Simulation summary

crystal	system	method	ZPE correction to the activation energy from the adsorbed state [eV]	zero-point energy correction to the TS energy with respect to the isolated reactants [eV]	ΔZPE for reactant adsorption [eV]	zero-point vibrational energy (ZPVE) correction to the reaction energy, with reactants and products at infinite separation [eV]
H-terminated Ge(111) (one H per surface Ge atom)	etch step (*Ge)SiHCl2 + H2O(g) → *GeH + SiHCl2(OH)(g) (H2O breaking the last Si-Ge back bond), 1.25 nm² cell	r2SCAN+rVV10	-0.02	0.02	0.04	-0.01